Formula & Space group & Case & Theory & Remark & Result \\
\hline
NbRh4Al & F-43m & on the lattice of NbCo4Al & r2SCAN & - & ν_VRH 0.369; polycrystalline longitudinal elastic wave velocity v_l 8.421 km s⁻¹; v_t (polycrystal) 3.833 km s⁻¹; elastic-constant Debye temperature T_D 563.9 K \\
Gd₃SbO₇ & Cmcm, orthorhombic & - & PBEsol & - & enthalpy of formation -3.04 eV per atom \\
RbPtO₆I & P312, trigonal & - & PBEsol & - & elastic stiffness constant C33 51.89 GPa; elastic stiffness constant C44 13.94 GPa; ν_VRH 0.305; polycrystalline longitudinal elastic wave velocity v_l 4.017 km s⁻¹; v_t (polycrystal) 2.127 km s⁻¹; elastic-constant Debye temperature T_D 277.9 K \\
Ge₃SeTe₂ & Pmmn, orthorhombic & (100) biaxial strain, ε = +1% & r2SCAN & - & cell volume per atom 26.3 A^3/atom \\
ZnHgSeTe & P3m1 & - & PBE0 & - & calculated minimum direct band gap 0.766 eV \\
WCo₂Pt intermetallic & I4/mmm, tetragonal & pressurized to 5 GPa & optB88-vdW & - & net magnetization 0.00 μB/atom \\
lutetium scandium silicide (LuScSi) & I4/mmm, tetragonal & - & MACE-MPA-0 (machine-learned potential) & - & cell volume per atom 21.9 A^3/atom \\
iron cobalt silicide (FeCoSi) & Pnma, orthorhombic & (010) biaxial strain, ε = -1.2% & MACE-MPA-0 (machine-learned potential) & - & strain energy 3.382 meV atom⁻¹; average in-plane stress (tensile positive) -4.276 GPa \\
orthorhombic ZnSiN₂ & - & [100]–[010] shear strain: +5.4% & mBJ & - & median optical transition energy 10.45 eV \\
sodium oxide (Na₂O) & Fd3̄m, cubic & - & r²SCAN+rVV10 & - & calculated minimum direct band gap 1.409 eV \\
ordered ScTa₀.₅Nb₀.₅O₄ & P2, monoclinic & - & PBEsol & - & electron band mass 1.92 m₀ \\
magnesium hafnium nitride (MgHf₄N₅) & Immm, orthorhombic & - & PBEsol & without LO-TO splitting & maximum zone-center phonon frequency (no LO-TO splitting) 564 1/cm \\
sodium lanthanum zirconium oxide (NaLaZr₂O₆) & Pmn2₁, orthorhombic & - & MACE-MPA-0 (machine-learned potential) & - & enthalpy of formation -3.31 eV per atom \\
gallium aluminum phosphide (GaAl₂P₃) & Cc, monoclinic & uniaxial strain ε = -1% along [100] & HSE06 & - & longest Al–neighbour distance in the first coordination sphere 2.366 Å; mean ε_trans 0.232 % \\
chromium palladium telluride (CrPd₅Te) & P4/mmm, tetragonal & pressurized to 16 GPa & r2SCAN & - & cell parameter a 3.854 Å; c lattice constant 7.295 Å; density 10.91 g/cm3; mean NN distance 2.631 Å; minimum distance from Te to its nearest neighbors 2.600 Å; longest Te–neighbour distance in the first coordination sphere 2.600 Å \\
Mo3VSe3Te5 & P3m1 & - & HSE06 & - & net magnetization 0.09 μB/atom \\
Ag2ZnGeSe4 & Pmn21 & - & r2SCAN & - & calculated bandgap 0.36 eV \\
ordered Rb₁.₅K₀.₅HgPb & Pm, monoclinic & - & r2SCAN & doubtful: the gap is so narrow that the bands may be inverted & m_h* (harmonic average over directions) 0.697 m₀ \\
C₂₄H₁₆N₂ & P2₁/c, monoclinic & - & r²SCAN+D3(BJ) & - & cell parameter a 17.20 Å; lattice parameter b 6.182 Å; c lattice constant 7.248 Å; density 1.442 g/cm3; mean NN distance 1.151 Å; lattice angle β of the conventional cell 96.34 degrees \\
tin selenide (Sn₂Se) & P6₃/mmc, hexagonal & - & PBEsol & doubtful & N(E) within ~0.2 eV of E_F 0.398 states/eV per atom \\
V₂Al intermetallic & I4/mmm, tetragonal & - & PET-OMat-S (machine-learned potential) & - & lowest ω_opt(Γ) (< 0 if imaginary) 259.4 1/cm \\
Ru₄Ni₂Pd₃ intermetallic & Immm, orthorhombic & - & PBEsol & - & enthalpy of formation 0.15 eV per atom \\
Fe₄Co₆NiPd₅ intermetallic & P1̄, triclinic & - & PBEsol & - & N(E) within ~0.4 eV of E_F 1.090 states/eV per atom; spin polarization near the Fermi level -61.10 %; maximum site-projected spin moment 2.688 μ_B \\
lithium aluminum oxide (LiAlO₂) & I4̄2d, tetragonal & I4̄2d atomic arrangement & HSE06+BSE & doubtful: the result may have an error that comes from the set-up or the analysis & E_b^exc of the direct-exciton ground state 0.859 eV \\